Crystal; Space group; Functional; Result
tetragonal La₂YP₂; P4/mbm; r²SCAN+rVV10; calculated band-gap energy 0.0 eV
ZnNi4O8; R-3m; r²SCAN+U; "Pugh ratio (K/G) 1.95; longitudinal sound velocity 6.40 km s⁻¹; transverse sound velocity 3.53 km s⁻¹; average sound speed v_avg 3.93 km s⁻¹; θ_Debye 534 K; minimum lattice thermal conductivity 1.6 W m⁻¹ K⁻¹"